Calculated properties

## Mg2Zn4S5Te (P3)
DFT (PBEsol) results
hole mass (harmonic mean over directions): 0.430 m_e

## K2NiF4-type dicalcium silicate
GLLB-SC results
hole mass (harmonic mean over directions): 1.378 m_e

## Cd5HgS3Te3 (Cm), +1.6% equibiaxial strain in (001)
HLE17 results
hole mass (harmonic mean over directions): 0.356 m_e

## indium selenide bromide (InSeBr) (P63mc)
rev-vdW-DF2 results
hole mass (harmonic mean over directions): 0.693 m_e

## SnSeO5 (C2/c), at 1.5 GPa
DFT (r2SCAN) results
remark: doubtful
hole mass (harmonic mean over directions): 2.986 m_e

## In2Ga3Al2P7 (R3m)
DFT (PBEsol) results
hole mass (harmonic mean over directions): 0.281 m_e

## ordered Mg0.4Hg0.4Zn0.2Se (I-4m2)
DFT (PBEsol) results
hole mass (harmonic mean over directions): 0.179 m_e

## NaGaCl3Br (Cc)
DFT (r2SCAN) results
hole mass (harmonic mean over directions): 1.922 m_e
energy relative to the P1 order: -1.753 meV/atom

## CsCrTe2 (R3m), -1% biaxial strain in the (0001) plane
DFT (r2SCAN) results
hole mass (harmonic mean over directions): 0.672 m_e
largest spin moment on one atom: 3.379 μB
energy relative to the unstrained cell: 1.521 meV/atom
mean in-plane stress, positive in tension: -0.722 GPa

## Mg3Cd2HgSe6 (P3m1), at 8 GPa
DFT (LDA) results
hole mass (harmonic mean over directions): 0.329 m_e

## ordered Ga0.625Al0.375P (Amm2)
DFT (PBEsol) results
hole mass (harmonic mean over directions): 0.258 m_e

## ordered Cd0.125Mg0.875S0.75Se0.25 (P3m1)
LMBJ results
hole mass (harmonic mean over directions): 0.865 m_e

## RbVN2 (Fd-3m)
DFT (LDA) results
remark: doubtful
hole mass (harmonic mean over directions): 0.255 m_e

## GaAl5P4As2 (Cm), -2% equibiaxial strain in (001)
DFT (r2SCAN) results
hole mass (harmonic mean over directions): 0.391 m_e
energy relative to the unstrained cell: 8.728 meV/atom
mean in-plane stress, positive in tension: -3.353 GPa

## ZnPb3O4 (Amm2)
DFT (PBEsol) results
hole mass (harmonic mean over directions): 1.744 m_e
median energy of the optical transitions: 4.248 eV

## Ca2AgBiTe4 (P2/m)
optPBE-vdW results
hole mass (harmonic mean over directions): 0.312 m_e

## CsAgCdSe2 (I-4m2)
DFT (PBEsol) results
hole mass (harmonic mean over directions): 0.410 m_e
shear modulus (Hill average): 13.66 GPa
Young's modulus (Hill average): 35.28 GPa
elastic constant C11: 62.54 GPa
elastic constant C12: 13.68 GPa

## C22H18N4O6S2 (P21/c), +1.5% uniaxial deformation along [100]
DFT (LDA) results
hole mass (harmonic mean over directions): 5.438 m_e

## ScSiSe3 (P-31m)
r²SCAN+D3(BJ) results
hole mass (harmonic mean over directions): 1.538 m_e
shear modulus (Hill average): 19.82 GPa
Young's modulus (Hill average): 49.13 GPa
elastic constant C11: 107.3 GPa
elastic constant C12: 25.11 GPa

## SbCl5 (P63/mmc), at 1 GPa
HSE06+D3 results
remark: doubtful
hole mass (harmonic mean over directions): 3.676 m_e

## KPH (P1)
BEEF-vdW results
hole mass (harmonic mean over directions): 2.301 m_e

## ordered Mg0.25Hg0.75S (C2/m)
DFT (r2SCAN) results
hole mass (harmonic mean over directions): 0.461 m_e

## B3NP2 (P3m1)
DFT (r2SCAN) results
hole mass (harmonic mean over directions): 0.301 m_e
shear modulus (Hill average): 154.0 GPa
Young's modulus (Hill average): 367.5 GPa
elastic constant C11: 374.3 GPa
elastic constant C12: 136.2 GPa

## SOI2 (P21/m)
rev-vdW-DF2 results
remark: doubtful
hole mass (harmonic mean over directions): 1.502 m_e

## ZnAl4As4S (R3m)
DFT (LDA) results
hole mass (harmonic mean over directions): 0.279 m_e

## HgAl4As4S (R3m)
DFT (PBEsol) results
hole mass (harmonic mean over directions): 0.220 m_e

## sodium tin bromide (NaSnBr3) (P1)
r²SCAN+rVV10 results
hole mass (harmonic mean over directions): 2.600 m_e

## lutetium iodide (LuI3) (P63/m), under +1.8% shear between [0001] and [11-20]
PBEsol+D3(BJ) results
hole mass (harmonic mean over directions): 0.450 m_e

## Sr3GeO5 (P-43m)
DFT (LDA) results
remark: doubtful
hole mass (harmonic mean over directions): 1.401 m_e

## Ag3AuO6 (P1)
TM results
hole mass (harmonic mean over directions): 2.790 m_e

## Mg2C3 (Pnnm), +2% biaxial strain in the (001) plane
DFT (r2SCAN) results
remark: doubtful
hole mass (harmonic mean over directions): 1.218 m_e

## CsTlIn2Cl4 (P2/m), constrained to the RbTlIn2Cl4 lattice
DFT (r2SCAN) results
remark: doubtful
hole mass (harmonic mean over directions): 1.352 m_e